Simulation summary

HSE06 run on monoclinic ZrO2 in P21/c, vacancy of Zr, charge -1, spin 1/2, about C1 symmetry, nucleus: Zr with 7 O at 2.06 to 2.28 Å, 5.8 Å from the atom with the most spin (remark: the state is in doubt; the isotropic part is numerically unsure by about 3 MHz; the isotropic part lacks core polarization) finished: A(⁹¹Zr) principal value (smallest in magnitude) = -0.54 MHz, zirconium-91 principal hyperfine coupling (intermediate in magnitude) = -0.57 MHz, ⁹¹Zr hyperfine interaction tensor eigenvalue of greatest magnitude = -0.88 MHz